r2SCAN+SOC gives a neutral ruthenium-on-copper antisite defect (Ru_{Cu}) in Al2CuPtRu2 (space group Cmmm, No. 65) (24-atom cell, from the pure elements) (remark: doubtful: it includes the strain energy of another functional's geometry) a formation enthalpy of 0.54 eV.
optB88-vdW predicts that a neutral molybdenum-on-selenium antisite defect (Mo_{Se}) (site 4 of 4) in Mo2WNbSe8 (space group Imm2, No. 44) (24-atom cell) has a mean density of states in a window of roughly ±0.4 eV centred on E_F of 0.183 states/eV per atom.
HSE06 predicts that a palladium-for-cadmium substitution (Pd_{Cd}) in wurtzite-stannite CdCu2SiS4 (1 in 4) has a calculated widest band gap in the vicinity of the Fermi level of 1.576 eV and a calculated E_gap (HOMO-LUMO) of 0.536 eV. Experimentally, undoped CdCu2SiS4 (wurtz-stannite, Pmn21) has a band gap of 2.45 eV (300 K, indirect).
PBEsol predicts that a neutral Co-on-Ni antisite in ScCo2NiC (space group P4/mmm) (30-atom cell) has a mean density of states in a window of roughly ±0.4 eV centred on E_F of 0.682 states/eV per atom.
rVV10 predicts that a neutral molybdenum-site vacancy (V_{Mo}) (site 4 of 4) in ordered MoS0.5Te1.5 (space group P3m1, No. 156) (36-atom cell, from the pure elements) has a formation enthalpy of 2.77 eV.
r2SCAN gives a (100)-oriented Cr2Y2CSi2 surface (space group C2/m, No. 12) (12.8 Å film) (remark: doubtful) a calculated band-gap energy of 0.00 eV.
r2SCAN predicts that a neutral As vacancy (site 3 of 4) in Ga6AlAs4Sb3 (space group Cm) (42-atom cell) has a calculated E_gap (HOMO-LUMO) of 0.000 eV.
HSE06 predicts that F substituting for O (site 1 of 3) in Li3MnO4 (space group Pmn21) (12.5% F) has a cell length a of 6.240 Å, a lattice parameter b of 5.469 Å, a lattice parameter c of 4.941 Å, a ⟨d_NN⟩ at the dopant site of 1.918 Å and a volumetric strain based on volume per atom of 1.678 %.
PET-MAD-S 1.6 (machine-learned potential) gives Au10PdCu (space group C2/m, No. 12) a volume of 17.1 A^3/atom.
HISS gives the (100) surface of SrRhGa (space group P4/nmm) (17.4 Å film) a mean density of states in a window of roughly ±0.2 eV centred on E_F of 0.353 states/eV per atom.
PBEsol gives Pt3Co (space group P-6m2, No. 187) a cell length a of 2.713 Å and a lattice parameter c of 8.899 Å.
optB86b-vdW gives an atomically thin sheet of Ni5SiSe2 an electron work function of 4.80 eV.
GAM gives a neutral B interstitial in Sr4TaTi3O12 (space group Im-3m) (40-atom cell, from the pure elements) (remark: doubtful: it includes the strain energy of another functional's geometry) a formation enthalpy of 5.99 eV.
LDA gives a (11-20)-oriented AlGaIrCa surface (space group R3m, No. 160) (8.5 Å film) a mean density of states in a window of roughly ±0.2 eV centred on E_F of 0.721 states/eV per atom.
PBEsol predicts that the (10-10) surface of La6AlTe2 (space group P-62m) (14.9 Å film) has an electron work function of 2.97 eV.
LDA gives a (10-10)-oriented TiAlSiN surface (space group P63mc, No. 186) (7.4 Å film) (remark: doubtful: it includes the strain energy of another functional's geometry) a surface formation energy of 1.51 J m-2.
r2SCAN predicts that Ba6ZrO8 (space group Fm-3m) has a mass density of 5.542 g cm⁻³, an avg. NN distance r_NN of 2.445 Å, a cell length a of 10.77 Å and a Ba–neighbour distance averaged over the 6 closest atoms of 2.728 Å.
MACE-MPA-0 (machine-learned potential) predicts that AlZnY (space group P-62m, No. 189) has an E_f of -0.46 eV/atom.
r2SCAN gives Mg2Al3GaGe2N8 (space group Cm) a median photon energy of the optical transitions of 8.287 eV and an E_mix (ref. MgGa2GeN4 and MgAl2GeN4, both Amm2) of 1.141 meV per atom.
r2SCAN predicts that a neutral carbon-site vacancy (V_{C}) (site 1 of 2) in Lu4B3C4 (space group P2/m, No. 10) (44-atom cell, from the pure elements) (remark: doubtful: it includes the strain energy of another functional's geometry) has a formation enthalpy of 1.30 eV.
PBEsol gives the (110) surface of MnPd3Al4 (space group P4/mmm) (8.4 Å film) a mean density of states in a window of roughly ±0.2 eV centred on E_F of 0.440 states/eV per atom, a spin polarisation in the vicinity of the Fermi level of -22.15 % and a largest on-site spin moment of 3.006 μB.
r2SCAN predicts that the (100) surface of Rh2O3 (space group Pbcn) (3.6 Å film) has a surface formation energy of 1.49 J m-2.
r2SCAN gives a neutral Au-on-Hf antisite in HfZrAu2Ge4 (space group P4mm) (32-atom cell) a mean density of states in a window of roughly ±0.4 eV centred on E_F of 0.376 states/eV per atom.
PET-MAD-S 1.6 (machine-learned potential) gives Sb substituting for Se (site 1 of 4) in TaMoS2Se2 (space group P3m1) (1 in 12) (remark: doubtful: it includes the strain energy of another functional's geometry) a substitution energy E_sub of 1.50 eV.
HSE06 gives a (010)-oriented ZnCaBa surface (space group C2/m, No. 12) (8.8 Å film) a calculated band-gap energy of 0.00 eV.
r2SCAN gives the neutral hydrogen interstitial (H_{i}) in Ru2La3 (space group R-3c, No. 167) (30-atom cell) (remark: doubtful: the cells may differ in a second way, such as a distortion that only some of them made, so their differences needn't come from the stated change) a mean density of states in a window of roughly ±0.4 eV centred on E_F of 0.547 states/eV per atom.
BLYP+D3(BJ) gives Bi4S3O3 (space group Cc, No. 9) (remark: doubtful: it includes the strain energy of another functional's geometry) an E_mix (ref. Bi2O3 and Bi2S3, both P31c) of 118.2 meV per atom.
r2SCAN gives a (110)-oriented GaMnB surface (space group Cmmm, No. 65) (11.1 Å film) an avg. NN distance r_NN of 2.082 Å, a distance between the top and bottom atomic planes of the slab of 10.54 Å and a minimum interatomic distance of 1.734 Å.
r2SCAN gives a neutral Nb-on-Zr antisite in Zr2NbPt9 (space group P4/mmm) (24-atom cell, from the pure elements) a formation enthalpy of 2.25 eV.
HSE06 gives a neutral tellurium-site vacancy (V_{Te}) in In2STe2 (space group Fdd2, No. 43) (30-atom cell, from the pure elements) a formation enthalpy of 1.48 eV.
r2SCAN+D3(BJ) gives a sheet of Mo2VSe5Te (space group Cm) (2 layers) (remark: doubtful) an electron work function of 5.52 eV.
PET-OMat-S (machine-learned potential) predicts that Ti5Co4Cu (space group P4/mmm) has a volume of 13.5 A^3/atom.